{"formula": "clean diamond(100) in the symmetric-dimer (2×1) structure", "case": "S atom (in C2H5S; bonded to C, and to C of the surface) of reacted EtSH (split into C2H5S (on C) and H (on C)), adsorbed at an areal density of 0.99/nm²", "xc": "r2SCAN+rVV10", "remark": "other products may be lower", "sulfur–carbon bond length [Å]": 1.81, "S(adsorbate)-C(surface) bond distance [Å]": 1.82, "height h above the top non-H atom of the adsorbate-free slab [Å]": 1.7}